DFT results

Task: estimate the B3LYP-D4/C-PCM with no outer waters result for [Zn(C2H3O2)(H2O)5]+ in water (octahedral, singlet, ligand bound by 1 carboxyl O; ligand, in any protonation state: acetate).
Answer: bond length from Zn to the ligand's carboxyl O 2.045 Å, shortest bond length from Zn to water 2.119 Å and longest bond length from Zn to water 2.165 Å

Q: What does B3LYP-D4/C-PCM with no outer waters give for [Zn(C3H5NO2S)(H2O)2](aq) (distorted trigonal bipyramidal, singlet, ligand bound by 1 amine N, 1 carboxyl O and 1 thiol S; ligand, in any protonation state: L-cysteinate)?
A: The bond length from Zn to the ligand's carboxyl O is 2.141 Å, the bond length from Zn to the ligand's amine N is 2.160 Å, the bond length from Zn to the ligand's thiol S is 2.318 Å, the shortest bond length from Zn to water is 2.110 Å and the longest bond length from Zn to water is 2.137 Å.